Calculated properties

compound  space group  system  functional  remark  result
Mo$_2$WTaS$_8$  P3m1  (0001) plane strained biaxially by +1.5%, remaining dimensions unchanged  rVV10  without LO-TO splitting  highest zone-center phonon 426 cm-1
PdCu$_2$Ti$_3$  P4/mmm  -  r2SCAN meta-GGA  -  volume 14.5 Å³/atom
NiAuSn  I4/mmm  -  WC  -  density of states within about 0.2 eV of the Fermi level 0.671 states/eV per atom
Mg$_3$GeSe$_4$  I-42m  -  DFT (PBEsol)  -  elastic constant C44 -0.72 GPa
TaNaKRbSe$_4$  I-4  -  N12  -  volume 34.4 Å³/atom
MgRbH$_2$F  P4/mmm  +2.25% strain along [110], no Poisson relaxation  HSE06 hybrid DFT  -  theoretical band gap 3.70 eV
AgMgBaGe$_2$  I-4m2  -  r2SCAN meta-GGA  -  resistivity at 300 K 18.3 μΩ cm
full-Heusler Co$_2$FeGe  -  +0.8% strain applied along the [111] axis  MS0  -  volume 11.6 Å³/atom
Nb2TaMo  Fm-3m  -  DFT (PBEsol)  -  resistivity at 300 K 9.7 μΩ cm
Ga$_6$InAs$_5$Sb$_2$  Imm2  at p = 3 GPa  DFT (PBEsol)  -  theoretical band gap 0.00 eV
TiRhCo4  F-43m  -  r2SCAN meta-GGA  doubtful  volume 12.2 Å³/atom
AlGaTlP$_3$  P3m1  -  MACE-MPA-0 (machine-learned potential)  -  lowest optical phonon at the zone centre (negative if imaginary) 48.08 cm⁻¹
ordered CaAuP$_{0.5}$Sb$_{0.5}$  P3m1  -  SevenNet-l3i5 (machine-learned potential)  -  bulk modulus 52 GPa
AlAg$_2$Ca$_2$  Immm  -  HISS  -  density of states within about 0.2 eV of the Fermi level 0.363 states/eV per atom
SnY$_2$S  R-3m  -  DFT (PBEsol)  -  theoretical band gap 0.00 eV
ilmenite-type ZnSiO$_3$  -  -2.25% strain applied along the [1-100] axis  optB88-vdW  -  theoretical smallest direct gap 4.195 eV
Lu$_3$YSb$_2$Te$_2$  Cm  -  DFT (PBEsol)  -  bulk modulus 68 GPa
ordered MgS$_{0.25}$Te$_{0.75}$  R3m  -  DFT (PBEsol)  -  static dielectric constant 8.1
Fe5Ga  Cmmm  -  N12  -  volume 11.3 Å³/atom
CuCo$_4$Nb$_3$  I4/mmm  constrained to the Nb$_3$Ru$_4$Cu lattice  MACE-MPA-0 (machine-learned potential)  -  lowest optical phonon at the zone centre (negative if imaginary) -47.64 cm⁻¹
Sn$_3$CdZnO$_8$  Cm  -  DFT (PBEsol)  doubtful  static dielectric constant 11.6
BeLiAs  P6$_3$mc  -  MS-B86bl  -  formation energy -0.50 eV/atom
Pt2Mo-type Ni$_2$Mo  -  -  r²SCAN-L  -  volume 12.2 Å³/atom
BeSrSbH  P3m1  +3% strain applied along the [0001] axis  HSE06 hybrid DFT  -  mean transverse strain -0.419 %